First-principles data

At the RPBE level, Al-doped Σ5 (210)[001] symmetric tilt grain boundary in fcc Ir (1.21 solute atoms per nm²) (remark: the same calculation in r2SCAN missed its lab check) shows a minimum segregation energy over all sites, relative to the most stable bulk Ir site (negative if bound) of -0.39 eV.